First-principles data

HSE run on Ca2IrH5 in I4mm, fixed Sr2IrH5 cell finished: lowest optical phonon at the zone centre (negative if imaginary) = 102.9 cm⁻¹
HSE run on IrCu3 in Pmmm finished: lowest optical phonon at the zone centre (negative if imaginary) = 72.89 cm⁻¹
PET-OMat-S (machine-learned potential) run on Nb4CSb2P in P-3m1 finished: lowest optical phonon at the zone centre (negative if imaginary) = 80.15 cm⁻¹
PET-OMat-S (machine-learned potential) run on LuCoIrGe2 in I-4m2 finished: lowest optical phonon at the zone centre (negative if imaginary) = 82.32 cm⁻¹